Calculated properties

RPBE ΔSCF on r2SCAN+rVV10 geometries predicts that a surface Ru atom (bonded to H, 6 Al and 4 Ru; level with the adsorbate-free surface's top heavy atom; one of 2 alike) beside reacted SiH2Cl2 (split into ClSi (on Ru), 2 × H (on Ru) and Cl (on Al and Ru)) on bare RuAl (110) substrate (θ = 1.00 nm⁻²) (remark: its lab check passed, but had no case like this; its calibration, in a metal, may not carry over; other products may be lower) has an E_B(Ru 3d5/2) (E_F = 0, calibrated to one experimental line) of 278.66 eV.